Calculated properties

According to HSE06 hybrid DFT, a Ca_i center in diamond cubic silicon (charge +1, spin 1/2, about C3v symmetry, nucleus: Si with 4 Si at 2.34 to 2.50 Å and 1 Ca at 2.83 Å, 2.83 Å from the atom with the most spin, mean of 3 alike) (remark: probably depends on the cell's size; the isotropic part lacks core polarization) has a Si-29 contact hyperfine constant of -1.09 MHz and an anisotropic ²⁹Si hyperfine constant b (A∥ = a + 2b) of -4.06 MHz.
At the PBEsol on HSE06 geometries level, the N_C–O_C complex in 4H-silicon carbide (4H polytype, charge 0, spin 1/2, on the hexagonal site of C and the quasi-cubic site of C, about Cs symmetry, nucleus: Si with 3 C at 1.86 to 2.00 Å and 1 Si at 2.47 Å, 2.47 Å from the atom with the most spin) (remark: this charge is never the stable one; the isotropic part lacks core polarization) shows a Si-29 contact hyperfine constant of -26.9 MHz and an anisotropic ²⁹Si hyperfine constant b (A∥ = a + 2b) of -1.83 MHz.
According to DD-PBE0 on HSE06 geometries, B on Si's site next to Mg on Si's site in alpha-quartz SiO2 in P3221 (charge -2, spin 1/2, about C1 symmetry, nucleus: Si with 4 O at 1.59 to 1.64 Å, 3.73 Å from the atom with the most spin) (remark: the isotropic part lacks core polarization) has a Si-29 contact hyperfine constant of 0.41 MHz and an anisotropic ²⁹Si hyperfine constant b (A∥ = a + 2b) of -0.30 MHz.
According to HSE06 hybrid DFT, P on Si's site next to a vacancy of N in beta-Si3N4 in P63/m (charge -3, spin 1/2, on the N site with 3 Si at a mean 1.74 Å, about Cs symmetry, nucleus: Si with 3 N at 1.75 to 1.77 Å and 1 P at 2.16 Å, 2.16 Å from the atom with the most spin, mean of 2 alike) (remark: its atoms moved far from the named sites; the isotropic part lacks core polarization) has a Si-29 contact hyperfine constant of 4.93 MHz and an anisotropic ²⁹Si hyperfine constant b (A∥ = a + 2b) of -3.93 MHz.